Calculated properties

compound	space group	theory	remark	result
Hf$_{2}$TiSnO$_{8}$	No. 3	r²SCAN+rVV10, averaged at 300 K	-	average effective mass of holes 3.83 m0
PbGaF7	P21	r2SCAN	-	K$_{0}$ 34 GPa
Zr$_{6}$Cu$_{3}$Bi$_{2}$Sb$_{7}$	No. 115	r2SCAN	-	K$_{0}$ 95 GPa
LiNb$_{12}$C$_{9}$O$_{6}$	No. 12	r2SCAN	-	net magnetic moment μ 0.00 μB/atom
Li$_{3}$MgSiN$_{3}$	No. 61	HSE06	-	calculated bandgap 4.23 eV
Ca$_{2}$NiCuAs$_{2}$ (10$\bar{1}$2) surface	No. 187	r2SCAN	-	adsorption energy of intact CH$_{4}$ (r²SCAN) -0.18 eV
Rb$_{3}$GdSc$_{2}$O$_{6}$ (110) surface	No. 122	r2SCAN	perhaps lowered by a distortion	surface energy per unit area 0.88 J/m2
BeB$_{2}$O$_{4}$	No. 122	HSE06 (on a learned potential's structures, which DFT didn't relax again where its forces were small, with any size correction from that potential's own relaxations, and in HSE06's lattice)	here with no correction for the supercell's size	HSE06 diffusion barrier for interstitial copper along the most favourable path 0.96 eV